First-principles data

one Ti atom on free-standing monolayer 1H-MoS2 with one S vacancy in the upper face, at 2% biaxial tension was studied in r²SCAN+rVV10 (remark: not checked against measurements; assumes that the spin changes freely), where its out-of-plane diffusion barrier across the sheet from the top side, from the landing site equals 3.72 eV and its E_b(bottom→top) through the sheet, referenced to the landing site equals 1.93 eV.

one strontium atom on an unsupported 1T-HfSe₂ monolayer with two selenium vacancies, one on each side, at the closest possible distance was studied in HSE06+rVV10 on r²SCAN+rVV10 geometries (remark: not checked against measurements; the empty opening is metastable), where its energy barrier for passing through the monolayer from the landing site equals 1.62 eV and its permeation barrier across the sheet, referenced to the lowest-energy site equals 1.65 eV.

one Y atom on free-standing monolayer 1T-TiS2 with one S vacancy in the upper face was studied in rev-vdW-DF2 on r²SCAN+rVV10 geometries (remark: not checked against measurements), where its out-of-plane diffusion barrier across the sheet from the top side, from the landing site equals 1.66 eV and its E_b(bottom→top) through the sheet, referenced to the landing site equals 1.82 eV.

Within HSE06-D3(BJ) on r²SCAN+rVV10 geometries, one C atom on free-standing graphene with a Stone-Wales defect (remark: r2SCAN+rVV10 missed the one such barrier measured; bonds of the sheet break open; a trap on the path costs more to leave; only between two bound sites, not for getting free; leaving the opening costs more; changing places with one of the sheet's atoms may be far easier; partly strain, at r2SCAN+rVV10's lattice constant) is found to have an energy barrier for passing through the sheet from the landing site of 0.33 eV.

Within r²SCAN+rVV10, one In atom on free-standing pristine monolayer h-BN, at 6% biaxial tension (remark: not checked against measurements) is found to have an energy barrier for passing through the monolayer from the landing site of 6.39 eV.

one Sc adatom on defective free-standing monolayer 1T-PtSe₂ (one Pt vacancy) was studied in RPBE on r²SCAN+rVV10 geometries (remark: not checked against measurements; may not be converged; the atom pulls one of the sheet's from its place; from below, a trap on the path costs more to leave; leaving the opening costs more), where its out-of-plane diffusion barrier across the sheet from the top side, from the landing site equals 3.97 eV and its E_b(bottom→top) through the sheet, referenced to the landing site equals 0.14 eV.

one P atom on suspended 1H-WSe₂ monolayer with a closest-spaced top–bottom pair of Se vacancies was studied in rev-vdW-DF2 on r²SCAN+rVV10 geometries (remark: r2SCAN+rVV10 missed the one such barrier measured; bonds of the sheet break open; only between two bound sites, not for getting free; leaving the opening costs more; partly strain, at r2SCAN+rVV10's lattice constant), where its energy barrier for passing through the sheet from the landing site equals 1.35 eV.

Within r²SCAN+rVV10, one O atom on suspended 1H-WSe₂ monolayer with a closest-spaced top–bottom pair of Se vacancies (remark: r2SCAN+rVV10 missed the one such barrier measured; bonds of the sheet break open; only between two bound sites, not for getting free; assumes that the spin changes freely; leaving the opening costs more) is found to have an energy barrier for passing through the sheet from the landing site of 1.57 eV.

Pb/1H-WSe₂ free-standing monolayer with two adjacent top-face Se monovacancies (one Pb atom) was studied in HSE06+rVV10 on r²SCAN+rVV10 geometries (remark: not checked against measurements), where its out-of-plane diffusion barrier across the sheet from the top side, from the landing site equals 6.07 eV and its E_b(bottom→top) through the sheet, referenced to the landing site equals 3.76 eV.

Zr/1H-WS₂ free-standing monolayer with two adjacent top-face S monovacancies (one Zr atom) was studied in RPBE on r²SCAN+rVV10 geometries (remark: not checked against measurements; from below, a trap on the path costs more to leave), where its out-of-plane diffusion barrier across the sheet from the top side, from the landing site equals 5.03 eV and its E_b(bottom→top) through the sheet, referenced to the landing site equals 1.89 eV.

Within HSE06+rVV10 on r²SCAN+rVV10 geometries, one Cd atom on suspended single-layer 1H-MoTe₂ with two vertically aligned Te vacancies, one per face (remark: not checked against measurements; may not be converged; a trap on the path costs more to leave) is found to have an energy barrier for passing through the monolayer from the landing site of 0.40 eV.

one Re atom on a substrate-free 1T-PtS₂ single layer with an isolated S vacancy in the upper atomic plane of S was studied in rev-vdW-DF2 on r²SCAN+rVV10 geometries (remark: not checked against measurements; the saddle is unconfirmed; a trap on the path costs more to leave; from below, a trap on the path costs more to leave), where its out-of-plane diffusion barrier across the sheet from the top side, from the landing site equals 3.59 eV and its E_b(bottom→top) through the sheet, referenced to the landing site equals 0.81 eV.